a-Ga₂O₃, O atom (bonded to 3 Ga; 3.90 Å from the defect) at an O vacancy holding one H (charge +1; as H on metal; the missing O was bonded to 3 Ga; nearest metals Ga at 1.8 Å, Ga at 2.0 Å, Ga at 2.3 Å, Ga at 3.1 Å and Ga at 3.2 Å) by r2SCAN (remark: not checked against measurements; a learned potential made the glass; without the cell's charged background, about 0.2 eV higher per unit of positive charge; with the core hole its sign may differ) -> initial-state O 1s core-level binding energy shift relative to the O average in the defect-free film -0.36 eV, ΔEB(O 1s, initial state) with respect to the same site in the defect-free cell -0.01 eV
a-InGaZnO₄, O atom (bonded to 2 In, 1 Ga and 1 Zn; to 3 In, 1 Ga and 1 Zn without the defect; 3.96 Å from the defect) at an O vacancy holding one H (charge -1; as H on metal; the missing O was bonded to 1 In, 1 Ga and 2 Zn; nearest metals Ga at 1.7 Å, Zn at 2.0 Å, Zn at 2.4 Å, In at 3.1 Å and Ga at 3.2 Å) by r2SCAN (remark: not checked against measurements; a learned potential made the glass; it may ionize in a larger cell; metals trap two of the electrons, and in HSE06 such forms are almost never as stable as charge +1; without the cell's charged background, about 0.2 eV higher per unit of positive charge; with the core hole its sign may differ) -> initial-state O 1s core-level binding energy shift relative to the O average in the defect-free film -0.31 eV, ΔEB(O 1s, initial state) with respect to the same site in the defect-free cell -0.40 eV
a-In-Zn-O (cation ratio In:Zn = 1:3), O atom (bonded to 2 In and 2 Zn; 3.41 Å from the defect) at interstitial H (charge -1; as H on metal; nearest metals Zn at 1.6 Å, Zn at 1.8 Å, Zn at 1.8 Å, Zn at 2.5 Å and Zn at 3.3 Å) by r2SCAN (remark: not checked against measurements; a learned potential made the glass; usually not the lowest form at this charge; without the cell's charged background, about 0.2 eV higher per unit of positive charge; with the core hole its sign may differ) -> initial-state O 1s core-level binding energy shift relative to the O average in the defect-free film -0.16 eV, ΔEB(O 1s, initial state) with respect to the same site in the defect-free cell -0.05 eV
amorphous In-Ga-Zn-O (In:Ga:Zn = 1:1:4), O atom (bonded to 2 Ga and 1 Zn; 3.56 Å from the defect) at interstitial H (charge -1; as a hydroxyl; nearest metals Ga at 2.5 Å, Zn at 2.6 Å, Zn at 2.6 Å, In at 2.6 Å and Zn at 2.7 Å) by r2SCAN (remark: not checked against measurements; a learned potential made the glass; it may ionize in a larger cell; metals trap two of the electrons, and in HSE06 such forms are almost never as stable as charge +1; without the cell's charged background, about 0.2 eV higher per unit of positive charge; with the core hole its sign may differ) -> initial-state O 1s core-level binding energy shift relative to the O average in the defect-free film 0.12 eV, ΔEB(O 1s, initial state) with respect to the same site in the defect-free cell -0.11 eV
amorphous In-Ga-Zn-O (In:Ga:Zn = 10:1:1), O atom (bonded to 3 In; 3.31 Å from the defect) at an O vacancy holding one H (charge -1; as H on metal; the missing O was bonded to 3 In; nearest metals In at 2.1 Å, In at 2.1 Å, In at 3.1 Å, In at 3.6 Å and Ga at 3.7 Å) by r2SCAN (remark: not checked against measurements; a learned potential made the glass; it may ionize in a larger cell; metals trap two of the electrons, and in HSE06 such forms are almost never as stable as charge +1; includes a lasting rearrangement of the glass; without the cell's charged background, about 0.2 eV higher per unit of positive charge; with the core hole its sign may differ) -> initial-state O 1s core-level binding energy shift relative to the O average in the defect-free film -0.04 eV, ΔEB(O 1s, initial state) with respect to the same site in the defect-free cell -0.04 eV